formula  symmetry  functional  remark  atomic volume [Å^3/atom]
HfFeIr<sub>6</sub>  No. 225  SevenNet-0 (machine-learned potential)  not the ground state  14.8